Calculated properties

Within HSE06 ΔSCF on r²SCAN+rVV10 geometries, a C atom (in a molecule with no bond to the surface; bonded to 3 H and N; one of 2 alike) of intact adsorbed Me2NNH2 on (101) face of alpha-cristobalite SiO2 carrying 4.9 hydroxyls per square nanometre as single silanols (adsorbate coverage of 0.61 per nm²) (remark: its lab check passed, but had no case like this) is found to have a BE(C 1s) relative to E_vac of the surface prior to adsorption (single-line experimental calibration) of 291.94 eV.
Within DLPNO-CCSD(T)/CBS//B3LYP-D4 plus ωB97M-V/SMD solvation, the aqueous cleavage of the Si-Si bond of SiF3-SiH2PH2 (a cluster model of phosphorus-doped silicon) by F⁻ (3 additional explicit water molecules, 1 M etchant, associative mechanism) (remark: this method missed its lab check) is found to have a G(first intermediate, adduct) − G(separated reactants) at 25 °C of -18.7 kJ/mol, a Gibbs energy of the Si–O bond-forming transition state (TS2) at 25 °C measured from the reactants at infinite separation of 2.8 kJ/mol, a ΔG of the second intermediate vs. separated reactants (adduct, 25 °C) of 3.3 kJ/mol, a Gibbs energy of the third transition state relative to the separated reactants (Si-Si breaks and 2 H transfers, 25 °C) of 54.4 kJ/mol and a ΔG(separated reactants → product complex) at 25 °C of -132.9 kJ/mol.
Within BEEF-vdW on rescaled rev-vdW-DF2 geometries, inward diffusion of N at the Nb(110) surface (1.6 N atoms/nm², from its most stable site on the surface to that up to 2.15 Å deep) (remark: the same calculation in rev-vdW-DF2 missed its lab check) is found to have an overall barrier height excluding zero-point energy of 1.24 eV.
Within optB88-vdW//rev-vdW-DF2, the reaction Mo(CH3C(CH2)(CH3)N)((CH3)3CN)(N(CH3)2)2* → Mo((CH3)3CN)(N(CH3)2)2* + CH3C(CH2)(CH3)N* on Mo/Si-terminated tetragonal MoSi2(110) (remark: this method puts whole depositions too far uphill) is found to have a ΔE_rxn (species adsorbed separately) of -1.32 eV.
Within HSE06 (partly with r²SCAN force constants) + T-matrix, Si on Be's site in wurtzite BeO (P63mc) (neutral) (remark: not checked against measurements) is found to have a lowest resonant phonon-scattering frequency, sharp or broad, from the scattering phase shifts of 3.4 THz.
the reaction Ti(CH3)2Cp2(g) + 1/2 Si2H6(g) → TiSi(s) + 16/7 CpH(g) + 3/2 H2(g) + 4/7 CH4(g) was studied in r²SCAN+rVV10//rev-vdW-DF2 (remark: this method missed its lab check, putting depositions too far uphill), where its reaction energy (electronic) equals 0.82 eV, its ΔG_rxn (200 °C, each gas at 1 bar) equals -1.08 eV, its ΔG_rxn (300 °C, each gas at 1 bar) equals -1.45 eV and its ΔG_rxn (400 °C, each gas at 1 bar) equals -1.81 eV.
Interstitial Ni in MgO (Fm-3m) (in the lowest form on its migration path) was studied in HSE06 (remark: a rival form or path lies close; not checked against measurements), where its ΔV_rel (q = +2, E_F = E_V) equals 23.5 Å³ and its relaxation volume in charge state +2 with the Fermi level at the conduction band minimum equals 44.2 Å³.
Within r²SCAN, the silicon–carbon complex (Si_Ga–C_As) in zinc-blende GaAs (net charge 0 e) (remark: such values missed their lab check, which had only other elements; one k-point can split like atoms by about 0.3 eV) is found to have an initial-state E_B(defective) − E_B(pristine) for Ga 2p, averaged over 3 atoms 2.6 Å from the defect center of 0.14 eV and an initial-state E_B(defective) − E_B(pristine) for Ga 2p, averaged over 3 atoms 5.1 Å from the defect center of 0.19 eV.